Simulation summary

formula, space group, theory, remark, result, observed
ScCu₃Ga₂O₆, "P3̄m1, trigonal", PET-MAD-S 1.6 (machine-learned potential), -, Hill-averaged shear modulus GH 58.84 GPa; Hill Young's modulus EH 157.3 GPa; c11 232.3 GPa; c12 86.56 GPa; c13 102.6 GPa; c33 467.1 GPa, -
AgGa₂PSe₂, "I4̄m2, tetragonal", PET-MAD-S 1.6 (machine-learned potential), -, Hill-averaged shear modulus GH 24.13 GPa; Hill Young's modulus EH 63.85 GPa; c11 103.7 GPa; c12 25.15 GPa; c13 47.28 GPa; c33 95.83 GPa, -
Ti₂GaB₃, "Imm2, orthorhombic", PET-OMat-S (machine-learned potential), -, Hill-averaged shear modulus GH 85.80 GPa; Hill Young's modulus EH 222.9 GPa; highest Γ-point phonon frequency of the simulation cell 835.1 cm⁻¹; Poisson's ratio (Voigt–Reuss–Hill average) 0.299; isotropic aggregate VP 7.583 km s⁻¹; transverse sound velocity vt of the polycrystalline aggregate 4.062 km s⁻¹, -
ScYN₂, "Pmmn, orthorhombic", PBEsol, -, Hill-averaged shear modulus GH 138.7 GPa; Hill Young's modulus EH 334.0 GPa; Poisson's ratio (Voigt–Reuss–Hill average) 0.204; isotropic aggregate VP 8.409 km s⁻¹; transverse sound velocity vt of the polycrystalline aggregate 5.130 km s⁻¹; θD^el 722.1 K, -
Zr₄S₇Te, "R3m, rhombohedral", PET-OMat-S (machine-learned potential), -, Hill-averaged shear modulus GH 25.02 GPa; Hill Young's modulus EH 61.55 GPa; c11 70.27 GPa; c12 20.30 GPa; c13 19.63 GPa; c33 83.43 GPa, -
Ti₄Pt₄SnSi₃, "P4̄3m, cubic", PET-OMAD-S (machine-learned potential), -, "Hill-averaged shear modulus GH 66.67 GPa; Hill Young's modulus EH 176.0 GPa; highest Γ-point phonon frequency of the simulation cell 359.6 cm⁻¹; energy of mixing ΔE_mix (reference states: TiPtSn and TiPtSi, both in space group F4̄3m) 16.95 meV per atom; Poisson's ratio (Voigt–Reuss–Hill average) 0.320; isotropic aggregate VP 5.179 km s⁻¹", -
MgZnCdO₃, "P1, triclinic", MACE-MPA-0+D3(BJ) (machine-learned potential), -, "Hill-averaged shear modulus GH 30.67 GPa; Hill Young's modulus EH 84.20 GPa; highest Γ-point phonon frequency of the simulation cell 523.7 cm⁻¹; energy of mixing ΔE_mix (reference states: MgZn₂O₃ and MgCd₂O₃, both in space group Cc) 6.613 meV per atom; Poisson's ratio (Voigt–Reuss–Hill average) 0.373; isotropic aggregate VP 5.399 km s⁻¹", -
Ba₄Pt₄Zn₃Cd, "Imm2, orthorhombic", PET-MAD-S 1.6 (machine-learned potential), -, "Hill-averaged shear modulus GH 18.79 GPa; Hill Young's modulus EH 50.57 GPa; highest Γ-point phonon frequency of the simulation cell 193.6 cm⁻¹; energy of mixing ΔE_mix (reference states: BaPtZn and BaPtCd, both in space group P63/mmc) 3.639 meV per atom; Poisson's ratio (Voigt–Reuss–Hill average) 0.345; isotropic aggregate VP 3.053 km s⁻¹", -
Sr₂ZnTe₂F₂, "P4̄m2, tetragonal", LDA, -, Hill-averaged shear modulus GH 28.86 GPa; Hill Young's modulus EH 73.85 GPa; c11 111.3 GPa; c12 26.04 GPa; c13 42.16 GPa, -
Zr₃Ti₃Ga₂P, "P6̄2m, hexagonal", PET-OMat-S (machine-learned potential), -, Hill-averaged shear modulus GH 68.47 GPa; Hill Young's modulus EH 172.6 GPa; c11 207.8 GPa; c12 66.82 GPa; c13 91.45 GPa; c33 166.9 GPa, -
In₃P₂As, "Imm2, orthorhombic", PBEsol, -, Hill-averaged shear modulus GH 30.33 GPa; Hill Young's modulus EH 78.39 GPa; Poisson's ratio (Voigt–Reuss–Hill average) 0.292; empirical Vickers hardness estimate 4.579 GPa; isotropic aggregate VP 4.515 km s⁻¹, -
IrTeBr, "P3m1, trigonal", PET-MAD-S 1.6+D3(BJ) (machine-learned potential), -, Hill-averaged shear modulus GH 21.60 GPa; Hill Young's modulus EH 54.84 GPa; c11 105.4 GPa; c12 35.58 GPa; c13 16.82 GPa; c33 45.22 GPa, -
Li2RhO2F, P-3m1, PBEsol, -, Hill-averaged shear modulus GH 46.85 GPa; Hill Young's modulus EH 122.3 GPa; c11 203.3 GPa; c12 90.60 GPa; c13 57.27 GPa, -
Sr4AsI5, C2/m, PET-OMat-S (machine-learned potential), -, Hill-averaged shear modulus GH 8.94 GPa; Hill Young's modulus EH 21.99 GPa; Poisson's ratio (Voigt–Reuss–Hill average) 0.230; isotropic aggregate VP 2.512 km s⁻¹; transverse sound velocity vt of the polycrystalline aggregate 1.488 km s⁻¹; θD^el 139.4 K, -
MgSc₂C, "R3̄m, rhombohedral", MACE-MPA-0 (machine-learned potential), -, Hill-averaged shear modulus GH 27.02 GPa; Hill Young's modulus EH 68.87 GPa; c11 127.7 GPa; c12 37.83 GPa; c13 17.05 GPa; c33 78.26 GPa, -
KCa₂TaO₅, "Immm, orthorhombic", PBEsol, -, Hill-averaged shear modulus GH 60.16 GPa; Hill Young's modulus EH 154.2 GPa; Poisson's ratio (Voigt–Reuss–Hill average) 0.281; isotropic aggregate VP 6.328 km s⁻¹; transverse sound velocity vt of the polycrystalline aggregate 3.490 km s⁻¹, -
Sr2BiH2, I4/mmm, SevenNet-0 (machine-learned potential), doubtful: it relaxed to a cell whose proportions differ from the given one's by over 8%, Hill-averaged shear modulus GH 17.45 GPa; Hill Young's modulus EH 44.44 GPa; c11 56.59 GPa; c12 28.22 GPa; c13 21.84 GPa; c33 42.41 GPa, -
TiNb2WN4, P3m1, PET-OMAD-S (machine-learned potential), -, Hill-averaged shear modulus GH 189.1 GPa; Hill Young's modulus EH 468.8 GPa; c11 541.0 GPa; c12 161.2 GPa; c13 166.0 GPa; c33 638.8 GPa, -
Hg2SSe, Pmn21, Stillinger-Weber (force field), -, Hill-averaged shear modulus GH 21.31 GPa; Hill Young's modulus EH 57.11 GPa; Poisson's ratio (Voigt–Reuss–Hill average) 0.340; isotropic aggregate VP 3.313 km s⁻¹; transverse sound velocity vt of the polycrystalline aggregate 1.632 km s⁻¹; θD^el 182.8 K, -
beta-W, -, PET-OMAD-S (machine-learned potential), -, Hill-averaged shear modulus GH 133.4 GPa; Hill Young's modulus EH 349.4 GPa; c11 555.7 GPa; c12 180.2 GPa; c44 105.8 GPa; Poisson's ratio (Voigt–Reuss–Hill average) 0.309, "W (Im-3m): shear modulus 150 GPa; W (bcc, Im-3m): Young's modulus 400 GPa, Poisson's ratio 0.28"
La2Ir3Ga, R-3m, PET-OMat-S (machine-learned potential), -, Hill-averaged shear modulus GH 40.48 GPa; Hill Young's modulus EH 110.8 GPa; c11 226.3 GPa; c12 83.38 GPa; c13 100.6 GPa; c33 256.7 GPa, -
Ca₂Ag, "I4/mcm, tetragonal", PET-OMat-S (machine-learned potential), -, Hill-averaged shear modulus GH 13.15 GPa; Hill Young's modulus EH 34.23 GPa; c11 45.24 GPa; c12 20.69 GPa; c13 19.34 GPa; c33 49.69 GPa, -
Zn₈S₆SeTe, "R3m, rhombohedral", PBEsol, -, Hill-averaged shear modulus GH 31.89 GPa; Hill Young's modulus EH 83.28 GPa; c11 121.9 GPa; c12 48.96 GPa; c13 42.04 GPa; c33 133.0 GPa, -
BaAl₂Se₄, "I4/m, tetragonal", PBEsol, -, Hill-averaged shear modulus GH 9.65 GPa; Hill Young's modulus EH 25.18 GPa; c11 42.54 GPa; c12 17.04 GPa; c13 2.90 GPa, -